Task: estimate the DFT-HSE06 result for Mg3Sb2As2O6F6 (space group Fmm2) (wavelength: 589).
Answer: refractive index at 589 nm on HSE06's bands 1.79 and birefringence at 589 nm on HSE06's bands 0.010